Calculated properties

HSE06 on r²SCAN geometries run on amorphous InGaZnO4 generated with a cooling rate of 3 K/ps, O atom (bonded to 1 In, 1 Ga and 2 Zn; to 1 In, 1 Ga and 1 Zn without the defect; 2.53 Å from the defect) at interstitial H (charge -1; as a hydroxyl; nearest metals Zn at 2.3 Å, Zn at 2.5 Å, In at 2.6 Å, In at 2.6 Å and Ga at 3.0 Å) (remark: such values missed their lab check; a learned potential made the glass; it may ionize in a larger cell; metals trap two of the electrons, and in HSE06 such forms are almost never as stable as charge +1) finished: C_Q(¹⁷O) = -2.20 MHz